Computed values

With DFT (r2SCAN), we obtain for YMgZn3 (space group Cmcm) an Y 4d partial density of states at the Fermi level per eV per Y atom of 1.07 and a Zn 3d partial density of states at the Fermi level per eV per Zn atom of 0.010.
With r2SCAN+rVV10, we obtain for SnInCa$_{4}$P$_{2}$ (space group Amm2, orthorhombic) a 5s orbital population per In atom (occupied states) of 1.6, an occupied In 5s band center relative to the Fermi level of -4.94 eV, a 5p orbital population per In atom (occupied states) of 2.3, a 5s orbital population per Sn atom (occupied states) of 1.7, an occupied Sn 5s band center relative to the Fermi level of -6.82 eV and a 5p orbital population per Sn atom (occupied states) of 3.1.
Calculations on InRu$_{2}$Y$_{2}$ (space group P4/mbm, tetragonal) with DFT (r2SCAN) yield a 5p orbital population per In atom (occupied states) of 2.2 and an occupied In 5p band center relative to the Fermi level of -2.51 eV.
Calculations on V$_{2}$CsAsO$_{8}$ (space group P$\bar{3}$, trigonal) with DFT (r2SCAN) yield an effective mass of electrons of 3.70 m₀.
Calculations on NbRbSi$_{3}$O$_{9}$ (space group P$\bar{6}$c2, hexagonal) with DFT (r2SCAN) yield an electron DOS mass m$_{de}$ of 12 m₀, an effective DOS N$_{c}$ (T = 300 K) of 1.1e+21 cm⁻³, an E$_{CB2}$ − E$_{CB1}$ of 0.00 eV, a m$_{h}$ of 2.5 m₀, a hole DOS mass m$_{dh}$ of 6.4 m₀ and a N$_{v}$ at room temperature of 4e+20 cm⁻³.
Calculations on Ca3Au8Al3 (space group C2/m) with DFT (r2SCAN) yield an unscreened Drude ħω_p of 4.30 eV, a lowest principal unscreened plasma frequency of 3.60 eV, a lowest volume plasmon energy E$_{p}$ of 11.43 eV, a plasmonic quality factor −ε$_{1}$/ε$_{2}$ at 633 nm of 0.88, a fraction of incident sunlight absorbed by an opaque specimen of 30 % and a VLT (10 nm film) of 31 %.
Calculations on BiGa$_{3}$Pt$_{4}$Ca$_{2}$ (space group P$\bar{4}$m2, tetragonal) with DFT (r2SCAN) yield an Im ε$_{inter}$ at ħω = 0.5 eV of 61, an Im ε$_{inter}$ at ħω = 0.75 eV of 59, an Im ε$_{inter}$ at ħω = 1 eV of 44, an Im ε$_{inter}$ at ħω = 1.25 eV of 35, an Im ε$_{inter}$ at ħω = 1.5 eV of 33 and an Im ε$_{inter}$ at ħω = 2 eV of 18.
With hybrid DFT (HSE06), we obtain for weberite-type U$_{2}$Ba$_{2}$O$_{7}$ a calculated band gap E$_{g}$ of 3.50 eV.
Calculations on NpBaLi$_{2}$F$_{8}$ (space group C2, monoclinic) with r2SCAN+U yield a ΔH$_{f}$ of -3.77 eV atom⁻¹.
With hybrid DFT (HSE06), we obtain for BiSn$_{2}$Rb$_{2}$P (space group P3m1, trigonal) a calculated band gap E$_{g}$ of 0.06 eV.
With DFT (r2SCAN), we obtain for SnNi$_{4}$Ca$_{2}$Si (space group P$\bar{3}$m1, trigonal) an unscreened Drude ħω_p of 5.27 eV, a lowest principal unscreened plasma frequency of 2.48 eV, a lowest volume plasmon energy E$_{p}$ of 13.23 eV, a plasmonic quality factor −ε$_{1}$/ε$_{2}$ at 633 nm of 0.19, a fraction of incident sunlight absorbed by an opaque specimen of 42 % and a VLT (10 nm film) of 39 %.
With DFT (r2SCAN), we obtain for GaY$_{2}$S (space group Cmcm, orthorhombic) an Y 4d partial density of states at the Fermi level per eV per Y atom of 0.57, a Ga 4s partial density of states at the Fermi level per eV per Ga atom of 0.012, a Ga 4p partial density of states at the Fermi level per eV per Ga atom of 0.26 and a S 3p partial density of states at the Fermi level per eV per S atom of 0.044.
With DFT (r2SCAN), we obtain for Sn$_{2}$AuBa (space group C2/c, monoclinic) an Im ε$_{inter}$ at ħω = 0.5 eV of 40, an Im ε$_{inter}$ at ħω = 0.75 eV of 29, an Im ε$_{inter}$ at ħω = 1 eV of 24, an Im ε$_{inter}$ at ħω = 1.25 eV of 24, an Im ε$_{inter}$ at ħω = 1.5 eV of 24 and an Im ε$_{inter}$ at ħω = 2 eV of 21.
With r2SCAN shifted to the HSE06 gap, we obtain for AgKC$_{2}$ (space group P4/mmm, tetragonal) a refractive index perpendicular to the c axis at 589 nm of 1.75 and a n (E ∥ c, λ = 589 nm) of 2.24.
With DFT (r2SCAN), we obtain for YMg3Zn8 (space group P3m1) a free-carrier plasma frequency of 4.21 eV, an rms band velocity at the Fermi level of 6.19 ×10⁵ m/s, a product of resistivity and mean free path of 18.3 ×10⁻¹⁶ Ω m², a ħω_p,min of 3.84 eV, a maximum plasma frequency of 4.39 eV and a ρ$_{0λ}$ along the best axis of 17.2 ×10⁻¹⁶ Ω m².
Calculations on Ga$_{4}$AgBa$_{2}$Ge$_{3}$ (space group P$\bar{4}$m2, tetragonal) with DFT (r2SCAN) yield a R(450 nm) of 57 %, a R(550 nm) of 53 %, a R(633 nm) of 56 % and a R(650 nm) of 58 %.